Calculated properties

Li$_2$ScCu$_2$As$_2$ [R-3m] | DFT-PBEsol | volume 14 Å³/atom
SrAg$_5$ [P6/mmm] | DFT-PBEsol | resistivity at 300 K of a square wire 8 nm wide 12.5 μΩ cm
Lu2SnC [P63/mmc] | r2SCAN+rVV10 | share of sunlight that a flat surface absorbs 47 % | plasmonic quality −ε1/ε2 at 633 nm 0.28 | reflectance at 633 nm 57 % | transmittance of daylight through a film 10 nm thick 36 % | contrast of the reflectance between polarisations at 633 nm 31 points
K$_2$PdBi [Cmcm] | r2SCAN+rVV10 | spin polarisation of the current, negative for the minority spin -17 % | root-mean-square Fermi velocity 2.68 10⁵ m/s | lowest plasma frequency of any direction 0.65 eV | resistivity times mean free path 37.8 10⁻¹⁶ Ω m² | resistivity times mean free path, along the best axis 24.6 10⁻¹⁶ Ω m² | resistivity times mean free path, along the worst axis 260.1 10⁻¹⁶ Ω m²
CsCdScSe$_3$ [Cmcm] | DFT (r2SCAN) | static dielectric constant 22
TaIr [I4$_1$/amd] | DFT (r2SCAN) | formation energy -0.6 eV/atom
TaWSe$_2$S$_2$ [P-6m2] | DFT-PBE | formation energy -0.8 eV/atom
P2Te4O13 [P21/c] | r2SCAN+D4 | density 4.96 g/cm³ | energy above competing phases -7 meV/atom; vs observed: density = 4.9 g/cm³ (measured density)
Na2O2 [P42/mnm] | DFT (r2SCAN) | electronic permittivity 2.17
Ti$_2$CdC [P6$_3$/mmc] | r2SCAN+rVV10 | share of sunlight that a flat surface absorbs 47 % | plasmonic quality −ε1/ε2 at 633 nm 0.01 | reflectance at 633 nm 48 % | transmittance of daylight through a film 10 nm thick 35 % | contrast of the reflectance between polarisations at 633 nm 3 points
tetragonal zircon bismuth orthovanadate [I4$_1$/amd] | r2SCAN+rVV10 | formation energy -2.2 eV/atom
NaPaXe$_2$Cl$_6$ [Fm-3m] | r2SCAN+rVV10 | bulk modulus 14 GPa
NaCaHg [Pnma] | DFT-PBEsol | density 5.15 g/cm³ | states at Fermi level 0.64 per eV per atom
SrMg$_2$Pt [Cmcm] | isotropic Eliashberg theory in PBEsol | superconducting temperature by isotropic Eliashberg theory 0.0 K
CaBe$_2$N$_2$ [P-3m1] | DFT (r2SCAN) | density 3.14 g/cm³ | energy above competing phases 93 meV/atom | cohesive energy 5.03 eV/atom
hexaiododisilane [R-3] | r2SCAN+D4 | net magnetic moment 0.0 μB/atom
CsGaTe$_2$ [C2/c] | DFT (r2SCAN) | electronic permittivity by r2SCAN 5.23
SrAlSiN$_3$ [Cc] | hybrid DFT (HSE06) | calculated least direct gap 4.73 eV
tetratitanium heptoxide [C2/m] | r2SCAN+U | net magnetic moment 0.0 μB/atom
Na$_2$PdTeSe [Cmc2$_1$] | r2SCAN, of the electrons alone, at long wavelengths | refractive index 2.876
Mg$_2$ZnWN$_4$ [Pmn2$_1$] | DFT-PBEsol | density 5.84 g/cm³
MgTeO4 [Cmmm], compare: structure | RPBE against the same structure | energy in RPBE above the lower structure in its try's report 15 meV per atom
Na$_3$Li(SO$_4$)$_2$ [P-3m1] | r2SCAN+rVV10 | volume 11 Å³/atom
mercury(II) fluoride [Fm-3m] | DFT (r2SCAN) | density 9.26 g/cm³ | energy above competing phases -226 meV/atom